Ga4Al2N5P (P3m1), neutral aluminum vacancy (next to 1 N), cell size N_atoms = 36
functional: DFT-PBE
density of states within about 0.4 eV of the Fermi energy: 0.056 states/eV per atom

Pt3Au (Cmmm), platinum-site silver (next to 2 Au and 10 Pt), with 16.7% silver
functional: DFT-r2SCAN
density of states within about 0.4 eV of the Fermi energy: 0.771 states/eV per atom

Hf6ZrInN8 (I4/mmm), neutral Zr-on-Hf antisite, 32-atom cell
functional: DFT-r2SCAN
density of states within about 0.4 eV of the Fermi energy: 0.291 states/eV per atom

WMo2 (P-3m1), tungsten-site chromium, with 11.1% chromium
functional: LDA (VWN)
density of states within about 0.4 eV of the Fermi energy: 0.650 states/eV per atom